Computed values

- Ni₂Co₃Pd in P-6m2, -1.5% biaxial strain in the (11-20) plane: DFT-PBEsol lowest zone-center optical phonon frequency (negative if imaginary) 75.43 cm-1
- AlB₄N₃P₂ in R3m: DFT-r2SCAN lowest zone-center optical phonon frequency (negative if imaginary) 162.0 cm-1